layered hexagonal phase of AlN with a scandium cation fraction of 41.7%, constrained to stay flat, in-plane cell vectors of the wurtzite phase's (0001) plane scaled by +2% biaxial strain, one special quasi-random Al28Sc20N48 cell / r2SCAN (remark: not checked against measurements) / total energy difference with respect to the wurtzite-phase film 81.7 meV per formula unit
layered hexagonal phase of AlN with a lutetium cation fraction of 8.33%, constrained to stay flat, in-plane cell vectors of the wurtzite phase's (0001) plane scaled by -2% biaxial strain, one special quasi-random Al44Lu4N48 cell / LDA (remark: not checked against measurements) / total energy difference with respect to the wurtzite-phase film 540.4 meV per formula unit
layered hexagonal AlN co-doped with 8.33 cat% Ca and 8.33 cat% Si, held flat, in-plane cell vectors of the wurtzite phase's (0001) plane scaled by -2% biaxial strain, one special quasi-random Al40Ca4Si4N48 cell / r2SCAN+rVV10 (remark: not checked against measurements) / total energy difference with respect to the wurtzite-phase film 631.2 meV per formula unit
layered hexagonal (held flat) AlN, clamped to the wurtzite phase's (0001) plane at +1% biaxial strain / LDA (remark: not checked against measurements) / total energy difference with respect to the wurtzite-phase film 325.9 meV per formula unit
layered hexagonal (held flat) Al0.67Sc0.33N with B on 16.7% of the cation sites, clamped to the wurtzite phase's (0001) plane at -3% biaxial strain, one quasi-random Al24Sc16B8N48 cell / HSE06 on r2SCAN+rVV10 geometries (remark: not checked against measurements) / total energy difference with respect to the wurtzite-phase film 252.2 meV per formula unit
layered hexagonal phase of GaN with a boron cation fraction of 4.17%, constrained to stay flat, in-plane cell vectors of the wurtzite phase's (0001) plane scaled by +3% biaxial strain, one special quasi-random Ga46B2N48 cell / r2SCAN+rVV10 (remark: not checked against measurements) / total energy difference with respect to the wurtzite-phase film 419.2 meV per formula unit
layered hexagonal phase of GaN with a gadolinium cation fraction of 8.33%, constrained to stay flat, in-plane cell vectors of the wurtzite phase's (0001) plane scaled by +3% biaxial strain, one special quasi-random Ga44Gd4N48 cell / PBEsol (remark: not checked against measurements) / total energy difference with respect to the wurtzite-phase film 358.2 meV per formula unit
layered hexagonal phase of AlN with an indium cation fraction of 33.3%, constrained to stay flat, in-plane cell vectors of the wurtzite phase's (0001) plane scaled by +1% biaxial strain, one special quasi-random Al32In16N48 cell / LDA (remark: not checked against measurements) / total energy difference with respect to the wurtzite-phase film 444.7 meV per formula unit
layered hexagonal phase of GaN with a lanthanum cation fraction of 33.3%, constrained to stay flat, in-plane cell vectors of the wurtzite phase's (0001) plane scaled by 0% biaxial strain, one special quasi-random Ga32La16N48 cell / r2SCAN (remark: not checked against measurements) / total energy difference with respect to the wurtzite-phase film 284.6 meV per formula unit
layered hexagonal (held flat) Al0.75Sc0.25N with B on 8.33% of the cation sites, clamped to the wurtzite phase's (0001) plane at +3% biaxial strain, one quasi-random Al32Sc12B4N48 cell / HSE06 on r2SCAN+rVV10 geometries (remark: not checked against measurements) / total energy difference with respect to the wurtzite-phase film 120.4 meV per formula unit
layered hexagonal (held flat) AlN with In on 8.33% of the cation sites, clamped to the wurtzite phase's (0001) plane at -3% biaxial strain, one quasi-random Al44In4N48 cell / PBEsol (remark: not checked against measurements) / total energy difference with respect to the wurtzite-phase film 694.5 meV per formula unit
layered hexagonal phase of AlN with a lanthanum cation fraction of 8.33%, constrained to stay flat, in-plane cell vectors of the wurtzite phase's (0001) plane scaled by +1% biaxial strain, one special quasi-random Al44La4N48 cell / r2SCAN (remark: not checked against measurements) / total energy difference with respect to the wurtzite-phase film 385.1 meV per formula unit